Computed values

orthorhombic Ge4Si4VW3 in Imm2, at 5 GPa
functional: DFT (PBE)
lattice parameter a: 4.583 Å
b: 9.168 Å
c: 8.015 Å
mass density: 9.915 g/cc
mean distance to the closest neighbouring atom: 2.611 Å
minimum first-shell distance around W: 2.619 Å

monoclinic AlB2N6Sc3 in Cm, at 5 GPa
functional: DFT (PBE)
lattice parameter a: 13.41 Å
b: 2.914 Å
c: 7.985 Å
mass density: 3.134 g/cc
mean distance to the closest neighbouring atom: 1.703 Å
minimum first-shell distance around Al: 1.795 Å

monoclinic Al2GaInN6Sc2 in C2, at 16 GPa
functional: DFT (PBEsol)
lattice parameter a: 5.232 Å
b: 8.971 Å
c: 5.228 Å
mass density: 5.940 g/cc
mean distance to the closest neighbouring atom: 2.051 Å
minimum first-shell distance around Ga: 2.051 Å

klockmannite CuSe in P63/mmc
functional: DFT (r2SCAN)
lattice parameter a: 3.987 Å
c: 17.34 Å
mass density: 5.947 g/cc
mean distance to the closest neighbouring atom: 2.365 Å
closest interatomic contact involving copper: 2.302 Å
observed: a = 3.976, c = 17.243 Å (B18), density 6 g/cm³

W2TiReS8 in P3m1, -1% uniaxial strain along [11-20]
functional: PBE+D3(BJ)
lattice parameter a: 3.197 Å
c: 23.72 Å
mass density: 6.834 g/cc
mean distance to the closest neighbouring atom: 2.399 Å
minimum first-shell distance around Ti: 2.385 Å
longest Ti–X distance (X = first-shell neighbor): 2.409 Å

monoclinic Ge2SSe3Sn2 in Pm
functional: rev-vdW-DF2
lattice parameter a: 4.414 Å
b: 3.990 Å
c: 11.26 Å
mass density: 5.459 g/cc
mean distance to the closest neighbouring atom: 2.639 Å
β angle of the conventional unit cell: 90.23 deg

tetragonal CdSeTeZn in I-4m2
functional: DFT (PBE)
lattice parameter a: 8.725 Å
c: 12.48 Å
mass density: 5.374 g/cc
mean distance to the closest neighbouring atom: 2.619 Å

orthorhombic O8SnTi2Zr in Pmm2
functional: DFT (PBEsol)
lattice parameter a: 3.452 Å
b: 3.489 Å
c: 10.45 Å
mass density: 5.721 g/cc
mean distance to the closest neighbouring atom: 1.971 Å

Sr2TiHfO6 in P4/mmm, at 3 GPa
functional: DFT (PBE)
lattice parameter a: 4.031 Å
c: 7.996 Å
mass density: 6.359 g/cc
mean distance to the closest neighbouring atom: 2.137 Å
minimum first-shell distance around Sr: 2.771 Å
longest Sr–X distance (X = first-shell neighbor): 2.908 Å

orthorhombic CNNb2 in Pmmm, +2.25% uniaxial strain along [010]
functional: DFT (PBE)
lattice parameter a: 3.112 Å
b: 6.453 Å
c: 8.901 Å
mass density: 7.871 g/cc
mean distance to the closest neighbouring atom: 2.208 Å
minimum first-shell distance around C: 2.185 Å

PbRuO3 in Pm-3m, at 10 GPa
functional: DFT (PBE)
lattice parameter a: 3.911 Å
mass density: 9.886 g/cc
mean distance to the closest neighbouring atom: 2.118 Å
minimum first-shell distance around Ru: 1.956 Å
longest Ru–X distance (X = first-shell neighbor): 1.956 Å
(V − V_0)/V_0: -5.358 %

S2Sb2SnTe2, atomically thin sheet
functional: DFT (PBEsol)
lattice parameter a: 4.116 Å
mean distance to the closest neighbouring atom: 2.858 Å
thickness t measured between outermost atomic centres: 10.05 Å
minimum first-shell distance around Te: 2.905 Å
longest Te–X distance (X = first-shell neighbor): 2.952 Å

NbWGe2Si2 in Cm, +1% biaxial strain in the (001) plane
functional: DFT (PBEsol)
lattice parameter a: 8.876 Å
b: 3.315 Å
c: 6.531 Å
mass density: 8.914 g/cc
mean distance to the closest neighbouring atom: 2.670 Å
minimum first-shell distance around Nb: 2.682 Å

SnPtS2Se2, sheet, +0.5% uniaxial strain in its plane, at right angles to a shortest lattice vector
functional: DFT (r2SCAN)
lattice parameter a: 3.686 Å
b: 6.400 Å
mean distance to the closest neighbouring atom: 2.477 Å
thickness t measured between outermost atomic centres: 2.893 Å
minimum first-shell distance around Se: 2.501 Å
longest Se–X distance (X = first-shell neighbor): 2.690 Å

orthorhombic Fe4PdRu in Cmme
functional: DFT (PBE)
lattice parameter a: 2.911 Å
b: 4.293 Å
c: 24.93 Å
mass density: 9.185 g/cc
mean distance to the closest neighbouring atom: 2.476 Å
minimum first-shell distance around Pd: 2.594 Å

trigonal Ga4SSe3 in P3m1, -3% biaxial strain in the (0001) plane
functional: r2SCAN+D3(BJ)
lattice parameter a: 3.599 Å
c: 32.33 Å
mass density: 5.017 g/cc
mean distance to the closest neighbouring atom: 2.393 Å
minimum first-shell distance around Se: 2.413 Å
longest Se–X distance (X = first-shell neighbor): 2.414 Å

SiGe in R3m, -3% biaxial strain in the (11-20) plane
functional: DFT (PBEsol)
lattice parameter a: 3.851 Å
c: 37.24 Å
mass density: 4.099 g/cc
mean distance to the closest neighbouring atom: 2.336 Å
minimum first-shell distance around Ge: 2.344 Å
longest Ge–X distance (X = first-shell neighbor): 2.407 Å

rhombohedral CCl12Ga7 in R-3
functional: DFT (PBE)
lattice parameter a: 13.07 Å
c: 9.141 Å
mass density: 3.409 g/cc
mean distance to the closest neighbouring atom: 2.404 Å

NbSe2F in Amm2, at 4 GPa
functional: DFT (PBEsol)
lattice parameter a: 4.032 Å
b: 9.804 Å
c: 9.909 Å
mass density: 4.576 g/cc
mean distance to the closest neighbouring atom: 2.229 Å
minimum first-shell distance around Se: 2.375 Å

LiLaTi2O6 in I-42m, at 1.5 GPa
functional: DFT (PBE)
lattice parameter a: 5.409 Å
c: 7.797 Å
mass density: 4.915 g/cc
mean distance to the closest neighbouring atom: 2.053 Å
minimum first-shell distance around Li: 2.402 Å
longest Li–X distance (X = first-shell neighbor): 2.705 Å

AlB2-type magnesium diboride in P6/mmm, at 3 GPa
functional: DFT (PBE)
lattice parameter a: 3.060 Å
c: 3.482 Å
mass density: 2.702 g/cc
mean distance to the closest neighbouring atom: 2.004 Å
minimum first-shell distance around Mg: 2.480 Å
longest Mg–X distance (X = first-shell neighbor): 2.480 Å
observed: MgB2 (P6/mmm) at ambient pressure: density 2.62 g/cm³ (X-ray density); MgB2 (hexagonal, P6/mmm) at ambient pressure: a = 3.086, c = 3.525 Å (polycrystal, powder XRD)

trigonal Re7Ta3 in P3m1, at 2 GPa
functional: DFT (PBEsol)
lattice parameter a: 2.769 Å
c: 23.29 Å
mass density: 19.83 g/cc
mean distance to the closest neighbouring atom: 2.707 Å
minimum first-shell distance around Re: 2.659 Å
longest Re–X distance (X = first-shell neighbor): 2.924 Å

tetragonal water in P42nm, +3.6% uniaxial strain along [001]
functional: r2SCAN+D3(BJ)
remark: doubtful
lattice parameter a: 3.306 Å

monoclinic N6Ti5Zr in C2/m
functional: DFT (PBE)
lattice parameter a: 5.288 Å
b: 9.161 Å
c: 5.287 Å
mass density: 5.704 g/cc
mean distance to the closest neighbouring atom: 2.113 Å
β angle of the conventional unit cell: 109.5 deg